Calculated properties

YbHOSe in P2_1/m
functional: DFT-PBEsol
remark: without LO-TO splitting
ω_max(Γ): 3416 cm⁻¹

cristobalite-type GeO2 in P4_12_12, +1% [100] uniaxial strain
functional: DD-RSH-CAM
calculated band gap: 8.27 eV
experiment: unstrained GeO2 (amorphous): optical gap = 5.63 eV